Within HSE06, monoclinic Ba4Hf3O8(O2)2 (C2/c) is found to have a calculated band-gap energy of 4.6 eV.
In the lab, PbO2 (β, P42/mnm) shows an optical gap of 1.7 eV. Within r2SCAN, trigonal PbO2 (P-3m1) is found to have a calculated band-gap energy of 0.8 eV.
trigonal Ba7Al2Se9 (P312) was studied in r2SCAN+rVV10, where its calculated band-gap energy equals 1.8 eV.
Within r2SCAN+U, triclinic V4Si4O13 (P-1) is found to have a calculated band-gap energy of 0.1 eV.
cubic Th2Mg2C3 (I213) was studied in HSE06, where its calculated band-gap energy equals 0.6 eV.
triclinic Re8Te8Se8AtCl31 (P1) was studied in HSE06+D3, where its calculated band-gap energy equals 3.1 eV.
cubic NaBiSe2 (Fd-3m) was studied in r2SCAN+rVV10, where its calculated band-gap energy equals 1.8 eV.
Within G0W0 with spin-orbit coupling, Cd3(BO3)2 (Pnnm) is found to have a calculated band-gap energy of 3.8 eV.